Calculated properties

Crystal, Space group, Case, Functional, Result
Nb2V2CN3, Imm2, -, LDA (VWN), density of states within about 0.2 eV of the Fermi energy 0.508 states/eV per atom
MnFe2, Fmmm, -, PW91, density of states within about 0.2 eV of the Fermi energy 1.083 states/eV per atom; mean Fermi speed 3.016 10⁵ m/s; spin polarization near EF 51.61 %; largest single-site spin moment (m_max) 2.284 μ_B
Co4InGe3, "R3, No. 146", -, optB88-vdW, density of states within about 0.2 eV of the Fermi energy 0.754 states/eV per atom; spin polarization near EF -50.51 %; largest single-site spin moment (m_max) 0.278 μ_B
TiAlAs, "Fdd2, No. 43", "(001) biaxial strain, ε = +3.6%", DFT (PBE), "density of states within about 0.2 eV of the Fermi energy 0.392 states/eV per atom; strain energy per atom 34.85 meV per atom; average in-plane normal stress (+ tensile, − compressive) 9.301 GPa"
Hf2Zr3CN4, "R-3m, No. 166", "(0001) biaxial strain, ε = +0.5%", DFT (r2SCAN), "density of states within about 0.2 eV of the Fermi energy 0.311 states/eV per atom; strain energy per atom 0.812 meV per atom; average in-plane normal stress (+ tensile, − compressive) 2.435 GPa"
CoVS2Se2, "P-6m2, No. 187", -, r2SCAN+rVV10, density of states within about 0.2 eV of the Fermi energy 0.379 states/eV per atom; spin polarization near EF -26.23 %; largest single-site spin moment (m_max) 0.952 μ_B
PdB3P3, "Amm2, No. 38", -, rSCAN, density of states within about 0.2 eV of the Fermi energy 0.116 states/eV per atom
fluorite-type PtSn2, "Fm-3m, No. 225", -, DFT (PBE), density of states within about 0.2 eV of the Fermi energy 0.362 states/eV per atom; mean Fermi speed 8.877 10⁵ m/s